Formula & Space group & Method & Result \\
\hline
NiAl2 & I4/mmm & RPBE & volume 14 Å³/atom \\
ordered AlP0.75Sb0.25 & Amm2 & PET-OMAD-S (machine-learned potential) & volume 22 Å³/atom \\
InAlO3 & R3m & PBE+D3(BJ) & softest optical mode frequency at q = 0 (negative if unstable) 57.98 1/cm \\
perovskite KZnF3 & Pm-3m & PBE+D3 & electron band mass 0.79 mₑ \\